DFT results

compound & system & method & remark & quadrupole coupling C_Q of ¹⁷O [MHz] \\
\hline
underdense amorphous InGaZnO$_4$ of density 5.24 g/cm³ & O atom (bonded to 2 In and 1 Ga at 1.83 to 2.11 Å), defect-free, quenched sample 1 & r2SCAN with semicore states & such values missed their lab check; a learned potential made the glass & 5.94 \\